Calculated properties

According to r²SCAN, Ti₈PdSi₂Bi₄ (I4̄2m) has an average Bader volume of Ti of 12.4 Å³, an average Bader volume of Pd of 22.0 Å³, an average Bader volume of Si of 19.7 Å³ and an average Bader volume of Bi of 30.1 Å³.
At the r²SCAN level, the hafnium copper antimonide Hf₁₀CuSb₅ (I422) shows an average Bader volume of Hf of 17.3 Å³, an average Bader volume of Cu of 18.4 Å³ and an average Bader volume of Sb of 28.2 Å³.
According to r²SCAN, Sc₅SbS₄ (Immm) has an average Bader volume of Sc of 11.2 Å³, an average Bader volume of Sb of 33.6 Å³ and an average Bader volume of S of 25.8 Å³.
According to r²SCAN, intermetallic BaMg₂In₂ (P4/mmm) has an average Bader volume of Ba of 30.7 Å³, an average Bader volume of Mg of 12.3 Å³ and an average Bader volume of In of 48.0 Å³.
According to r²SCAN, the potassium copper vanadium sulfide KCu₂VS₄ (Ama2) has an average Bader volume of K of 22.8 Å³, an average Bader volume of Cu of 13.3 Å³, an average Bader volume of V of 9.3 Å³ and an average Bader volume of S of 29.6 Å³.
According to r²SCAN, the silver indium zirconium sulfide AgInZrS₄ (Imma) has an average Bader volume of Ag of 22.4 Å³, an average Bader volume of In of 15.3 Å³, an average Bader volume of Zr of 12.6 Å³ and an average Bader volume of S of 27.2 Å³.
According to r²SCAN+rVV10, TcI₃Br (P2₁/m) has an average Bader volume of Tc of 15.6 Å³, an average Bader volume of I of 39.1 Å³ and an average Bader volume of Br of 34.3 Å³.
According to r²SCAN+rVV10, C₄H₄BrCu₃N₆ (P1̄) has an average Bader volume of Cu of 16.9 Å³, an average Bader volume of C of 8.0 Å³, an average Bader volume of N of 12.2 Å³, an average Bader volume of H of 5.4 Å³ and an average Bader volume of Br of 34.3 Å³.